Simulation summary

compound, symmetry, case, functional, energy of formation [eV]
Ba2AgAuSb2, P-6m2, "neutral Ag-on-Ba antisite, 24-atom cell, from the pure elements", SevenNet-l3i5 (machine-learned potential), 3.26